Q: What does RS-DDH give for ScSbO4 (space group Cmmm) (-0.8% uniaxial strain along [010])?
A: The theoretical bandgap energy is 3.85 eV.